Task: estimate the HSE06 result for Al3N2Sb (space group P3m1) (at the lattice parameters of Al3N2As) (remark: without LO-TO splitting).
Answer: highest optical phonon frequency at Γ 786 cm⁻¹

Q: What does SevenNet-l3i5 (machine-learned potential) give for PbMg5Se6 (space group C2/m) (remark: without LO-TO splitting)?
A: The highest optical phonon frequency at Γ is 259 cm⁻¹.